Simulation summary

r2SCAN+rVV10 gives a slab model of the orthorhombic Pca21 HfO<sub>2</sub> (111) surface (free-standing, 2 cation layers) (polar axis c, with 1 × (OH⁻ added on the positive face and H⁺ added on the negative face) per 45 Å² cell) (remark: not checked against measurements) a surface stress along the 7.11 Å cell edge (tensile positive) of 3.86 N/m, a surface stress perpendicular to the 7.11 Å cell edge (tensile positive) of 3.06 N/m and a magnitude of the surface stress f<sub>xy</sub> (x along the 7.11 Å cell edge) of 0.15 N/m.